formula, symmetry, system, method, remark, result
monoclinic Ti3PtSi4, Pm, -0.8% biaxial strain in the (001) plane, MACE-MPA-0 (machine-learned potential), -, strain energy per atom 0.977 meV/atom; mean in-plane stress (negative in compression) -1.206 GPa
TaNbMo2As4, Pm, -3.6% biaxial strain in the (001) plane, PET-OMat-S (machine-learned potential), -, strain energy per atom 30.60 meV/atom; mean in-plane stress (negative in compression) -7.888 GPa
monoclinic ordered W0.25Mo0.75S2, Cm, -2% uniaxial strain along [010], vdW-DF-cx, -, strain energy per atom 5.159 meV/atom; longitudinal stress in uniaxial tension (+) or compression (−) -4.826 GPa
LaGa2, P6/mmm, "+1% biaxial strain in the (0001) plane, other dimensions held", PET-OMat-S (machine-learned potential), -, strain energy per atom 2.445 meV/atom; mean in-plane stress (negative in compression) 1.620 GPa
SrCaTi2O6, I-42m, "-4.5% biaxial strain in the (001) plane, other dimensions held", rigid-ion Morse (force field), -, strain energy per atom 64.19 meV/atom; mean in-plane stress (negative in compression) -22.00 GPa
hexagonal ordered Sn0.5Si0.5C, P6_3mc, -0.5% uniaxial strain along [0001], DFT-PBEsol, doubtful: it includes the strain energy of another functional's geometry, strain energy per atom -0.452 meV/atom
monoclinic ordered NbAs0.5P0.5, Pc, -1% uniaxial strain along [100], PET-OMAD-S (machine-learned potential), -, strain energy per atom 1.627 meV/atom; longitudinal stress in uniaxial tension (+) or compression (−) -3.134 GPa
hexagonal MgCo6P4, P-6m2, +1% uniaxial strain along [0001], PET-OMAD-S (machine-learned potential), -, strain energy per atom 0.742 meV/atom; longitudinal stress in uniaxial tension (+) or compression (−) 2.204 GPa
tetragonal Pb4SnSe5, I4/mmm, "+1.6% biaxial strain in the (001) plane, other dimensions held", GFN1-xTB (tight binding), -, strain energy per atom 11.37 meV/atom; mean in-plane stress (negative in compression) 4.328 GPa
Nb2CoCuSn2, P3m1, +3% uniaxial strain along [1-100], PET-OMat-S (machine-learned potential), -, strain energy per atom 5.662 meV/atom; longitudinal stress in uniaxial tension (+) or compression (−) 3.310 GPa
hexagonal NbMoPt6, P-6m2, +2% uniaxial strain along [0001], PET-OMat-S (machine-learned potential), -, strain energy per atom 5.386 meV/atom; longitudinal stress in uniaxial tension (+) or compression (−) 5.381 GPa
rhombohedral LaSb5O12, R-3m, "+2.4% biaxial strain in the (0001) plane, other dimensions held", CHGNet 0.3.0+D3(BJ) (machine-learned potential), -, strain energy per atom 9.888 meV/atom; mean in-plane stress (negative in compression) 4.254 GPa
orthorhombic Ca2PbSn5, Pmmm, +4.5% shear strain between [100] and [001], DFT-PBEsol, doubtful, strain energy per atom 5.505 meV/atom
monoclinic dicopper tin trisulfide, Cc, -0.8% biaxial strain in the (100) plane, PBE+D3, -, strain energy per atom 1.121 meV/atom; mean in-plane stress (negative in compression) -1.132 GPa
stannite Cu2CdSiTe4, I-42m, +1.6% uniaxial strain along [110], PET-OMAD-S (machine-learned potential), -, strain energy per atom 1.162 meV/atom; longitudinal stress in uniaxial tension (+) or compression (−) 0.879 GPa
trigonal MgCd2SeTe2, P3m1, -0.8% uniaxial strain along [1-100], DFT-PBEsol, -, strain energy per atom 0.298 meV/atom; longitudinal stress in uniaxial tension (+) or compression (−) -0.333 GPa
rhombohedral ordered PbS0.75Se0.25, R-3m, -2% biaxial strain in the (0001) plane, PET-OMat-S (machine-learned potential), -, strain energy per atom 4.346 meV/atom; mean in-plane stress (negative in compression) -1.281 GPa
monoclinic ordered SnSe1.25S0.75, Cm, +1% biaxial strain in the (010) plane, DFT-PBEsol, -, strain energy per atom 1.179 meV/atom; mean in-plane stress (negative in compression) 0.775 GPa
Sc2InN3, P4/mmm, +3% uniaxial strain along [001], DFT-r2SCAN, -, strain energy per atom 8.109 meV/atom; longitudinal stress in uniaxial tension (+) or compression (−) 6.979 GPa
monoclinic InGaO3, Cm, +2% uniaxial strain along [001], DFT (LDA), -, strain energy per atom 2.284 meV/atom; longitudinal stress in uniaxial tension (+) or compression (−) 3.103 GPa
tetragonal Mn6AgZnN2, P4/mmm, +3% uniaxial strain along [110], SevenNet-0 (machine-learned potential), -, strain energy per atom 2.819 meV/atom; longitudinal stress in uniaxial tension (+) or compression (−) 2.547 GPa
tetragonal TiWTe8, P422, "+2.4% biaxial strain in the (001) plane, other dimensions held", DFT-PBEsol, doubtful, strain energy per atom 10.05 meV/atom
orthorhombic ordered RuP0.5As0.5, Pmc2_1, +6.75% shear strain between [010] and [001], PET-MAD-S 1.6 (machine-learned potential), -, strain energy per atom 14.04 meV/atom; stress in shear 4.216 GPa
monoclinic CuMnO2, C2/m, +0.75% uniaxial strain along [010], SevenNet-l3i5 (machine-learned potential), -, strain energy per atom 0.315 meV/atom; longitudinal stress in uniaxial tension (+) or compression (−) 1.103 GPa